We ran DFT (r2SCAN) on cubic MgHfRuCu in F-43m, no. 216 and found that its E_form is -0.25 eV atom⁻¹.
When tetragonal Fe2AlSi in P4/mmm, no. 123 is calculated with SCAN, the E_form is -0.44 eV atom⁻¹.
When monoclinic NbVSe5 in C2, no. 5 is calculated with rev-vdW-DF2, the E_form is -0.47 eV atom⁻¹.
We ran hybrid DFT (HSE06) on tetragonal Cu4TiS4 in I-42m, no. 121 and found that its E_form is -0.77 eV atom⁻¹.
When K2BaMnBr6 in P-3m1 is calculated with DFT (LDA) (remark: doubtful: it includes the strain energy of another functional's geometry), the E_form is -1.68 eV atom⁻¹.
When trigonal BaYZn2Ge2 in P-3m1, no. 164 is calculated with MACE-MPA-0 (machine-learned potential), the E_form is -0.58 eV atom⁻¹.
We ran hybrid DFT (HSE06) on tetragonal Ti3NbMoAl3 in P4mm, no. 99 and found that its E_form is -0.25 eV atom⁻¹.
When In2BiSbO8 in Immm is calculated with DFT (LDA), the E_form is -1.68 eV atom⁻¹.
We ran DFT (r2SCAN) on tetragonal Cs5AgBr4 in I4/mmm, no. 139 and found that its E_form is -1.66 eV atom⁻¹.
When orthorhombic ordered BaRh2GaAs0.5P0.5 in Amm2, no. 38 is calculated with r2SCAN-L, the E_form is -0.86 eV atom⁻¹.
When Ti3O in Cmmm is calculated with DFT (r2SCAN), the E_form is -1.54 eV atom⁻¹.
When Hf2PtNiGe2 in R3m is calculated with DFT-PBEsol, the E_form is -0.86 eV atom⁻¹.